HSE06 run on zinc metagermanate ilmenite (remark: or more) finished: min[E_CB2(k) − E_CB1(k)] for k near the CBM (HSE06) = 3 eV
HSE06 run on NaCl-type barium monoxide (remark: or more) finished: min[E_CB2(k) − E_CB1(k)] for k near the CBM (HSE06) = 3 eV
HSE06 run on ordered Mg0.75Zn0.25O [Pmn21] (remark: or more) finished: min[E_CB2(k) − E_CB1(k)] for k near the CBM (HSE06) = 3 eV
HSE06 run on monoclinic InGaO3 [C2/m] (remark: or more) finished: min[E_CB2(k) − E_CB1(k)] for k near the CBM (HSE06) = 3 eV